DFT results

With HSE06-D3(BJ)//r2SCAN+rVV10, we obtain for the etch step (*NH)2(*O)SiF + HF(g) + NH3(g) → (*NH)2SiF2 + *OH + NH3(g) (HF breaking the Si-O back bond, with NH3 as the proton's relay; NH in place of two of the site's O neighbours) on (101) surface of α-cristobalite SiO2 with a single-silanol density of 4.9 nm⁻² (1.63 nm² supercell) (remark: not checked against measurements; a proton is already shared or passed in the adsorbed state) a co-adsorption energy of both molecules before reaction (negative if bound) of -1.69 eV.